Simulation summary

- a 3-atom Mn cluster on bare RuAl(110), lowest flat-lying form: GGA-PBEsol closest Mn···Mn contact within the cluster 2.98 Å, closest contact with a surface Ru atom 2.40 Å, Σq_Bader over the cluster atoms 0.90 e, Hirshfeld-partitioned net spin moment on the supported cluster 4.1 μ_B, cluster adhesion energy referenced to the unrelaxed gas-phase cluster in its supported shape (positive means bound) 10.23 eV
- bare rutile-phase TiO2 (110) substrate, In atom (in C2H6In; bonded to 2 C, and to 2 O of the surface) of the adsorbed product of the step InMe3 → InMe2* + Me*, adsorbate coverage of 0.87 per nm²: PBEsol ΔSCF on r2SCAN+rVV10 geometries (remark: not checked against measurements; the product may have lower forms) ΔCEBE(In 3d5/2) relative to In bonded to 3 C in gas-phase InMe3 0.00 eV
- beta-Ga2O3 (space group C2/m), Nb on Ga's site, charge +1, spin 1/2, on the Ga site with 6 O at a mean 2.00 Å, about Cs symmetry, nucleus: Ga with 4 O at 1.82 to 1.90 Å, 3.38 Å from the atom with the most spin: PBEsol on HSE06 geometries (remark: the isotropic part lacks core polarization) Fermi contact term for ⁶⁹Ga 22.8 MHz, anisotropic part (A∥ − a_iso)/2 of the ⁶⁹Ga hyperfine interaction 0.54 MHz
- cubic yttrium oxide, defect pair of substitutional Ca on the Y site and substitutional Si on the Y site (Ca_Y–Si_Y), charge -1, spin 1/2, on the Y site with 6 O at a mean 2.28 Å and the Y site with 6 O at a mean 2.28 Å, about C1 symmetry, nucleus: Si with 4 O at 1.66 to 1.70 Å, part of the defect, 3.75 Å from the atom with the most spin: DD-PBE0 on HSE06 geometries (remark: this charge is never the stable one) spin density integrated over the atom's Voronoi cell 0.005 electrons
- alpha-germanium selenide (space group Pnma, orthorhombic), substitutional Bi on the Se site (Bi_Se): DD-RSH-CAM (remark: a further charge may be stable; this method missed its lab check) q_min (lowest stable charge state) -1 e
- hexagonal lanthanum oxide (space group P-3m1, trigonal), substitutional C on the O site (C_O), total spin moment of 1 μB in the +3 charge state and 2 μB in the +2 charge state, with a metastable structure in the +2 charge state: HISS (remark: one charge is never the lowest (negative U); a lower electronic state was found; the carrier changes its orbital on the way; such barriers missed their lab check, and real ones can be far lower) E_b (Marcus), electron capture, q = +3 0.00 eV
- AlN (aluminum nitride), defect pair of substitutional S on the N site and substitutional Zr on the Al site (S_N–Zr_Al), charge +1, spin 1/2, about Cs symmetry, nucleus: Al with 3 N at 1.85 to 1.86 Å and 1 S at 2.20 Å, 3.83 Å from the atom with the most spin: PBEsol on HSE06 geometries (remark: the isotropic part lacks core polarization) ²⁷Al isotropic hyperfine coupling constant 35.7 MHz, ²⁷Al dipolar hyperfine coupling b (A_∥ = a_iso + 2b) 2.86 MHz
- dissociation of N(CH3)2* into CH3NCH2* and H* on the Al-terminated θ-CuAl2(001) surface precovered with 13.7 O atoms/nm², surface cell area 1.46 nm²: harmonic transition-state theory on rev-vdW-DF2 (remark: this method missed its lab check on clean surfaces' barriers; the surface itself rearranges; the layer rearranges into a lower form than its reference; the layer has a lower arrangement that the search missed; the barrier may be too high, as the path starts above the reactants' lowest state; counts from the reactant's rearranged layer; the top may be too high, as its layer is in a higher form than the reactant's; may include a further rebuilding of the surface) log10(k_1/s⁻¹), forward step, T = 200 °C -7.2, log10(k_1/s⁻¹), forward step, T = 300 °C -3.6, log10(k_1/s⁻¹), forward step, T = 400 °C -1.1